When the (210) facet of CsO3Pa (space group #221) is calculated with r2SCAN, the surface formation energy is 0.89 J m-2.
When the (010) facet of Ge4Hf3Sc2 (space group #62) is calculated with r2SCAN, the surface formation energy is 1.36 J m-2.